Calculations on Li2BaSiTe4 [I-42m] with r2SCAN+rVV10 yield a V/N of 31.2 A^3/atom.

Calculations on CuAu2VTe4 [P-42m] with r²SCAN yield a V/N of 28.8 A^3/atom.

Calculations on Sb2As4Te3 [P-3m1] with r2SCAN+D4 yield a V/N of 26.6 A^3/atom.

Calculations on Ba2AgP [Fm-3m] with r2SCAN+rVV10 yield a V/N of 30.5 A^3/atom.